First-principles data

formula; symmetry; case; method; remark; result
RbCaSbCl6; P312; -; HISS+SOC; without LO-TO splitting; highest zone-center phonon frequency 256 cm⁻¹
orthorhombic intermetallic Mg5Y; Cmmm; applied [001]–[100] shear of +1.2%; MEAM (force field); without LO-TO splitting; highest zone-center phonon frequency 225 cm⁻¹
monoclinic Pb2Sn2TeS2Se; Cm; -; DFT-r2SCAN; -; "density 6.698 g/cm³; mean distance to the nearest neighbour 2.890 Å; lattice constant a 14.49 Å; lattice constant b 4.300 Å; lattice constant c 7.438 Å; β of the conventional cell 99.29 °"
orthorhombic cadmium magnesium sulfide (CdMg3S4); Pmm2; -; SG4; -; volume 23 Å³ per atom
tetragonal RuCo2GeSi2; P4mm; -; DFT-r2SCAN; without LO-TO splitting; highest zone-center phonon frequency 430 cm⁻¹
tetragonal intermetallic ScTiAu2; P4/mmm; -; DFT-HSE06; -; "density of states within about 0.2 eV of the Fermi level 0.464 states/eV per atom; spin polarisation near the Fermi level -10.19 %; largest spin moment on one atom 1.242 μB"
rhombohedral calcium aluminum antimonide (CaAl2Sb2); R-3m; in the unit cell of CaAl2As2; DFT-HSE06; -; computed smallest direct gap 1.941 eV
tetragonal barium tantalum tin oxide (Ba2TaSnO6); P4/mmm; -0.75% strain applied along the [110] axis; DFT-HSE06; -; lowest optical phonon at the zone centre (negative if imaginary) 77.13 cm⁻¹
HfV3S3Se5; P3m1; -; rVV10; -; lowest optical phonon at the zone centre (negative if imaginary) 17.88 cm⁻¹
trigonal tin cadmium sulfide (SnCdS2); P-3m1; in the unit cell of SnHgS2; DFT (LDA); -; "density of states within about 0.2 eV of the Fermi level 0.209 states/eV per atom; mean Fermi velocity 3.819 10⁵ m/s"
rhombohedral Ga2Al2NSb3; R3m; -; DFT-PBEsol; -; computed band gap 0.0 eV
Zn3ScS4; Cmmm; on the lattice of Mg3ScS4; DFT-PBEsol; -; "electron-phonon coupling constant λ 0.402; electrons' mean free path at 300 K 6.099 nm"
monoclinic cadmium mercury zinc telluride (CdHgZnTe3); Cm; -; DFT-PBEsol; -; "shear modulus (Hill average) 16.79 GPa; Young's modulus (Hill average) 44.71 GPa; Poisson's ratio (Hill average) 0.331; longitudinal speed of sound in a polycrystal 3.181 km/s; transverse speed of sound in a polycrystal 1.597 km/s"
orthorhombic Ti3Ir2AgGaAl2; Amm2; -; DFT-PBEsol; -; volume 15 Å³ per atom
tetragonal LaAgOSe; P4/nmm; -1% strain applied along the [001] axis; DFT-HSE06; -; computed band gap 2.2 eV
monoclinic Ge7Si; Cm; applied [100]–[010] shear of +2.25%; GFN1-xTB (tight binding); without LO-TO splitting; highest zone-center phonon frequency 311 cm⁻¹
monoclinic magnesium zinc telluride (MgZn3Te4); Pm; -; DFT-PBEsol; doubtful; static dielectric constant 10
rhombohedral Cd2SeTe; R3m; -1% strain applied along the [0001] axis; DFT-r2SCAN; -; "lattice constant a 4.504 Å; lattice constant c 21.78 Å; density 5.618 g/cm³; mean distance to the nearest neighbour 2.700 Å; shortest distance from Se to its first shell of neighbours 2.649 Å; longest distance from Se to its first shell of neighbours 2.708 Å"
trigonal Hf2ZrS3Te3; P3m1; -; r2SCAN+rVV10; -; volume 26 Å³ per atom
orthorhombic intermetallic LaInAlSn; Pmmm; -; PET-OMAD-S (machine-learned potential); without LO-TO splitting; highest zone-center phonon frequency 188 cm⁻¹
trigonal cesium yttrium niobium oxide (Cs3YNb2O8); P-3m1; -; mTASK; doubtful; hole mass (harmonic mean over directions) 3.958 m_e
CsCl-type rhodium aluminide; -; -3% (110) biaxial strain; HSE03; -; "density of states within about 0.2 eV of the Fermi level 0.195 states/eV per atom; mean Fermi velocity 7.124 10⁵ m/s; energy relative to the unstrained cell 34.18 meV/atom; mean in-plane stress, positive in tension -14.91 GPa"
Ta2MoCN2; Ama2; -; DFT-PBEsol; -; computed band gap 0.0 eV
Pd2AuIn3; P-3m1; -; r2SCAN+rVV10; -; density of states within about 0.2 eV of the Fermi level 0.262 states/eV per atom